Simulation summary

compound & symmetry & method & near-Fermi-level density of states (DOS, window half-width ≈ 0.2 eV) [states/eV per atom] & mean Fermi velocity ⟨v$_{F}$⟩ [10⁵ m/s] \\
\hline
tetragonal TiMn$_{2}$ & I4/mmm & WC & 0.858 & 2.828 \\